compound  symmetry  functional  modulus of the Y atomic spin moment with SO coupling [μB]
Bi3 La3 Y2  P6₃/mcm  r²SCAN+rVV10  0.33